Simulation summary

Compound	Case	Method	Remark	E − EV of amorphous InGaZn4O7 for the vertical +1 → +2 transition [eV]	Reorganisation energy released in charge state +2 after vertical charge transition from +1 [eV]	Mass-weighted structural difference between the equilibrium geometries in charge states +2 and +1 [amu^½ Å]
substitutional nitrogen (N_O) near the interface in an amorphous HfO2-on-InGaZn4O7 stack, both layers amorphous	4.0 Å from interface 2 in a-InGaZn4O7, coordinated by 1 Ga and 2 Zn	DFT-HSE06	one site in one model; a metastable level; the glass itself may hold the carrier; not converged with the cell's size; this method missed its lab check; includes rebonding	0.32	1.88	13.8